Calculated properties

SiO2(101) (α-cristobalite, 4.9 NH2/nm²), band of the N-C stretch of CH3 bonded to N (mixed with the N-C stretch of CH2 bonded to C and N; C-C stretch of CH3 bonded to C; the higher in wavenumber of 2 such; one mode per cell) at the reacting site after the step N-H* + Hf(NEtMe)4 → N-Hf(NEtMe)3* + HNEtMe, 1.6 nm² cell
functional: r²SCAN+rVV10
remark: one of several forms of this termination; the product may have lower forms
mean length of the stretching bonds: 1.457 Å
Cartesian force constant between the bond's two atoms (along the bond): 19.2 eV/Å²
share of the named motion in the band: 41 %